First-principles data

compound  symmetry  system  functional  result
sodium copper manganese oxide (NaCuMn$_{2}$O$_{6}$)  P6$_{3}$/mcm, hexagonal  -  r2SCAN+rVV10  formation energy -1.72 eV/atom
cesium iron chromium oxide (CsFeCr$_{2}$O$_{8}$)  C2/m, monoclinic  -  r2SCAN+U  volume 17.0 Å³/atom
rhodium iridium antimonide (RhIrSb$_{2}$)  P2$_{1}$/m, monoclinic  spin polarisation off  r2SCAN  density 11.89 g/cm³; cohesive energy 4.77 eV/atom; states at Fermi level 0.39 per eV per atom
normal spinel Mg2TiO4  Fd-3m  -  G₀W₀@r2SCAN, before the exciton  computed band gap by G0W0, before the exciton 7.39 eV
Ba2Cu3O4Br2  I4/mmm  -  PBE  formation energy -1.44 eV/atom
CoCr5O9  P-1  -  r2SCAN+U  shear modulus 124 GPa; Young's modulus 316 GPa
Ni$_{2}$MnTeO$_{6}$  R3, rhombohedral  -  r2SCAN  volume 10.8 Å³/atom
SrBe(CN$_{2}$)$_{2}$  I$\bar{4}$2d, tetragonal  -  DD-r2SCANH with spin-orbit coupling  computed band gap 6.91 eV
LaAuGa  Pnma  -  r2SCAN  formation energy -0.86 eV/atom
Li5MnN4  P-42m  -  r2SCAN  volume 9.3 Å³/atom
cadmium manganese chromium selenide (CdMnCr$_{4}$Se$_{8}$)  F$\bar{4}$3m, cubic  -  r2SCAN  volume 22.1 Å³/atom
lithium chromium molybdenum oxide (Li$_{3}$Cr$_{2}$MoO$_{6}$)  C2/m, monoclinic  -  r2SCAN  density 4.85 g/cm³; energy above competing phases 60 meV/atom; cohesive energy 5.12 eV/atom
Cd(VO)$_{2}$(PO$_{4}$)$_{2}$  Fdd2, orthorhombic  -  r2SCAN+U  density 4.41 g/cm³; energy above competing phases -12 meV/atom
Be$_{3}$SbN$_{3}$  P$\bar{3}$, trigonal  -  r2SCAN+rVV10  bulk modulus 53 GPa
cesium cobalt niobium oxide (Cs$_{3}$CoNbO$_{5}$)  P2$_{1}$/m, monoclinic  -  r2SCAN+U  net magnetic moment 0.00 μB/atom
CsBaSb  F-43m  -  r2SCAN+rVV10  formation energy -0.85 eV/atom